First-principles data

DFT-r2SCAN run on Al2Co3Fe (P-3m1) finished: largest atomic moment = 2.90 μB, magnetisation = 0.88 T, size of the spin polarisation at Fermi level = 28 %, lead of parallel spins over the best other order = 59 meV per magnetic atom
DFT-r2SCAN run on Dy3CrO6 (R-3) finished: bulk modulus = 166 GPa
DFT-PBEsol run on LiCuGe (P-6m2) finished: phonon-limited resistivity at 300 K along the best direction = 11.20 μΩ cm, ratio of the highest to the lowest resistivity by direction = 1.06, phonon-limited resistivity at 77 K by Ziman's formula = 2.13 μΩ cm, rise of the phonon-limited resistivity with temperature at 300 K = 0.356 % per K, Drude lifetime of the electrons at 300 K = 9.1 fs, plasma energy in PBEsol = 6.87 eV
r²SCAN+rVV10 run on Sn2Rb2S3 (P21/c) finished: net magnetic moment = 0.0 μB per atom
DFT-r2SCAN run on ZnGeAsP (Cc) finished: bulk modulus = 77 GPa
Boltzmann equation in the hybrid HSE06 run on Magnéli phase tetravanadium heptoxide (remark: without scattering by spins) finished: ratio of the best direction's lattice thermal conductivity to the worst's at 300 K by the Boltzmann equation in HSE06 = 1.34, lattice thermal conductivity in its worst direction at 300 K by the Boltzmann equation in HSE06 = 10.32 W/(m K), mean lattice thermal conductivity at 300 K by the Boltzmann equation in HSE06 = 12.06 W/(m K), mean lattice thermal conductivity in HSE06 at 300 K in grains of 20 nm = 4.55 W/(m K)
DD-r²SCANH with spin-orbit coupling run on Lu2TiO5 (Cmcm) finished: computed band gap = 5.7 eV
DFT-r2SCAN run on L10 CuNi finished: spin polarisation of the current, negative for the minority spin = 15 %, lowest plasma frequency of any direction = 6.17 eV, highest plasma frequency of any direction = 6.53 eV, resistivity times mean free path = 6.2 10⁻¹⁶ Ω m², resistivity times mean free path, along the best axis = 5.8 10⁻¹⁶ Ω m², resistivity times mean free path, along the worst axis = 7.2 10⁻¹⁶ Ω m²
DFT-HSE06 run on ZnSb4O9 (P2/c), temperature: 300 finished: lattice thermal conductivity in its best direction at 300 K by the Boltzmann equation in HSE06 = 4.44 W/(m K), mean lattice thermal conductivity with one isotope of each element at 300 K by the Boltzmann equation in HSE06 = 3.46 W/(m K), share of the heat-carrying phonons' scattering that is by four-phonon collisions at 300 K by the Boltzmann equation in HSE06 = 8.2 %, free path beyond which half of the heat is carried at 300 K by the Boltzmann equation in HSE06 = 47.9 nm, lattice thermal conductivity along a at 300 K by the Boltzmann equation in HSE06 = 2.97 W/(m K), lattice thermal conductivity along b at 300 K by the Boltzmann equation in HSE06 = 3.24 W/(m K)
DFT-r2SCAN run on AlIrMg2 (F-43m) finished: mean ε2 of the transitions between bands from 800 to 2500 nm = 17.5, mean absorption of a small sphere in water from 700 to 1350 nm = 6.7 μm² per μm³, mean absorption of a small sphere in water from 400 to 700 nm = 21.8 μm² per μm³
DFT-r2SCAN run on Zn2CaO3 (Cmc21), (100)-oriented surface finished: surface energy = 1.1 J/m²
r²SCAN+DMFT at 600 K, paramagnetic, with an assumed rate for phonons run on delafossite silver nickel oxide (R-3m) finished: resistivity at 600 K by DMFT = 178 μΩ cm